{"compound": "CuSr₂LiSb₂", "space_group": "P6̄m2", "method": "r2SCAN+rVV10", "mean electron mass [m_e]": 0.35}